formula	space group	functional	average Ti-site bond length (6 nearest neighbors) [Å]
TiMo2S3Se3	Cm	r²SCAN+D3(BJ)	2.444
Rh10TiGe5	Pm	r²SCAN	2.631
ordered TiI2.5Br0.5	Cm	r²SCAN+rVV10	2.771
TiSeS4	P2/m	HSE06+D3	2.419
ordered Zr0.6Ti0.4Se2	C2/m	r²SCAN+D3(BJ)	2.572
Pt2Ti2MoWS12	C2	rev-vdW-DF2	2.450
TiSnS2Se2	C2/m	r²SCAN+rVV10	2.534
ScBi3Ti2O9	C2/m	PBEsol	2.000
La4TiPS2	P2/m	r²SCAN	3.128
TiRuNiSi3	Pm	PBEsol	2.595
Sr2ZrTiO6	P21/c	r²SCAN	1.970